First-principles data

According to LAK with a full core hole on r²SCAN geometries, an O atom (neighbours Zn at 1.91 Å (which has 2 O), Zn at 2.00 Å (4 O), Zn at 2.09 Å (4 O), In at 2.24 Å (6 O); 2.84 Å from the defect) at an O vacancy (charge 0; the missing O was bonded to 1 In and 3 Zn; nearest metals Zn at 1.3 Å, Zn at 1.5 Å, Zn at 2.1 Å, In at 2.6 Å and In at 3.4 Å) in amorphous In-Zn oxide (In:Zn = 1:5) (1 eV broadening, energy scale calibrated to ZnO's measured peak) (remark: not checked against measurements; a learned potential made the glass; includes a lasting rearrangement of the glass) has an O K-edge XANES peak height (absolute cross section, peak 1 of 4) of 1.17 Mb, an O K-edge XANES peak height (absolute cross section, 2nd of 4 peaks) of 0.80 Mb, an oxygen K-edge X-ray absorption cross section at peak 3 of 4 of 0.49 Mb and a maximum cross-section of the 4th of 4 peaks in the O K-edge absorption spectrum of 0.41 Mb.
At the BEEF-vdW on rev-vdW-DF2 geometries level, an ordered monolayer of the amine C12H27N (R-NH2 → RNH2*, R = dodecyl) on bare MgO(100) (remark: not checked against measurements; a small difference, which magnifies errors) shows a ΔE_rxn per additional molecule for a coverage change from 3.25 to 3.79 nm⁻² (exothermic if negative) of -0.9 eV and a ΔE_rxn per additional molecule for a coverage change from 3.79 to 4.55 nm⁻² (exothermic if negative) of -1.2 eV.
At the RPBE//r²SCAN+rVV10 level, the reaction Co(CO)* + CO(g) → Co(CO)2* at the added Co atom (originally bonded to 4 Cl) on CoCl2(10-14) surface with one added formula unit of CoCl2 (1.49 nm² cell) (remark: not checked against measurements; its electronic state is in doubt) shows a reaction energy ΔE for taking up the ligand of -0.53 eV.
At the PBEsol on HSE06 geometries level, La on Hf's site next to Y on Hf's site in HfZrO4 (Pc) (polar orthorhombic phase, Hf and Zr in alternate (001) planes, charge -1, spin 1/2, about C1 symmetry, nucleus: Zr with 7 O at 2.03 to 2.28 Å, 2.07 Å from the atom with the most spin) (remark: this charge is never the stable one) shows a ⁹¹Zr quadrupole coupling constant CQ of -16.4 MHz and a spin density integrated over the atom's Voronoi cell of -0.009 electrons.
At the r²SCAN level, F-43m BAs with [Cd_B] = 2.3×10²¹ cm⁻³ (6.25% of B sites) (periodic array of neutral dopants, at the undoped r2SCAN lattice, no spin-orbit coupling) (remark: not checked against measurements) shows an impurity scattering potential for holes (rms matrix element times cell volume) at q = 0.93 Å⁻¹ and 0.52 eV from the valence band edge of 170 eV Å³.
According to GGA-PBEsol, the band of the Si-N stretch of NH2 bonded to Hf and Si (the lower in wavenumber of 2 such; one mode per cell) at the reacting site after the step N-H* + N-Hf(NH2)3* → (N)2Hf(NH2)2* + NH3 (earlier: HfCl4 binds at N-H and loses Cl as HCl, then NH3 replaces the grafted group's Cl with NH2, releasing HCl (three times)) on β-Si3N4(0001) functionalized with NH2 at 6.0/nm² and NH at 6.0/nm² (1.5 nm² cell) (remark: such values missed their lab check in r2SCAN+rVV10; the product may have lower forms) has a harmonic frequency of 753 cm^-1.
According to r²SCAN on r²SCAN+rVV10 geometries, a polar o-phase (Pca21) Hf0.5Zr0.5O2 (111) film with 6 layers of metal ions and vacuum on both sides (polar axis c, Hf and Zr in alternate planes, 1×2 cell, with 2 × (OH⁻ added on the positive face and H⁺ added on the negative face), doped with 1 Si for Hf per 91 Å² cell, dopants in the middle layers) (remark: not checked against measurements) has a solution energy with α-cristobalite consumed and monoclinic HfO2 released of 2.358 eV per Si.
According to r²SCAN+rVV10, a surface O atom (bonded to Ga and In, and to Ga of the adsorbate; 0.4 Å below the adsorbate-free surface's top heavy atom; one of 2 alike) beside the adsorbed product of the step O-H* + O-GaMe2* → (O)2GaMe* + CH4 (earlier: GaMe3 binds at O-H and loses Me as CH4) on amorphous InGaZnO4 with 6.9 OH per nm² (coverage 0.86 per nm²) (remark: one small patch, and a learned potential made the glass; the surface is metastable, as it has a lower form; the product may have lower forms) has a r(O-Ga) of 1.89 Å, a r(O-In) of 2.06 Å and a d(O–Ga_ads) of 1.92 Å.
At the PBEsol on r²SCAN geometries level, interstitial Ga in amorphous ZrO2 (charge +3, mean over cells) (remark: not checked against measurements; a learned potential made the glass) shows an energy barrier to migrate 10 Å from the most stable site of 3.27 eV.
According to LAK on r²SCAN geometries, Zn2SnO4 (P4122) with 6.25% Ce substitution for Zn (1.5×10²¹ cm⁻³) (periodic array of neutral dopants, site beside 4 O, at the undoped r2SCAN lattice, site symmetry 2, no spin-orbit coupling) (remark: not checked against measurements) has a mean energy of the lowest majority-spin Ce f level in the conduction band (above the valence band edge) of 3.02 eV, a bottom of the lowest majority-spin Ce f level in the conduction band (above the valence band edge) of 3.01 eV, a top of the lowest majority-spin Ce f level in the conduction band (above the valence band edge) of 3.02 eV, a filling of the lowest majority-spin Ce f level in the conduction band of 100 % and a share on Ce of the lowest majority-spin Ce f level in the conduction band of 99 %.
At the r²SCAN level, a Ga atom (bonded to 4 O; 3.62 Å from the defect) at an O vacancy (charge 0; the missing O was bonded to 3 Ga; nearest metals Ga at 1.4 Å, Ga at 1.7 Å, Ga at 2.3 Å, Ga at 3.0 Å and Ga at 3.6 Å) in Ga2O3 with an amorphous structure (remark: not checked against measurements; a learned potential made the glass; with the core hole its sign may differ) shows an initial-state gallium 1s core-electron binding energy minus its mean value in the film without defects of 0.03 eV and an initial-state contribution to the Ga 1s binding energy shift, referenced to the same atom with no defect present of -0.19 eV.
At the rev-vdW-DF2 level, Al(C2H5)3 adsorbed on Al-terminated θ-CuAl2(001) precovered with 1.1 hfac per nm² (1.83 nm² cell, hfac: hexafluoroacetylacetonate) (remark: this method missed its lab check on clean surfaces; the surface itself rearranges) shows a chemisorption or physisorption energy (negative if bound) of -1.40 eV.